DFT results

Compound & Symmetry & System & Functional & Remark & Result \\
\hline
CaMg4Te5 & P63/mmc & - & r2SCAN+rVV10 & the crystal is unstable & energy to give off solid Te 1.98 eV per Te atom \\
RuCuZn2 & I4/mmm & (001) facet & r2SCAN meta-GGA & - & surface energy 1.99 J/m² \\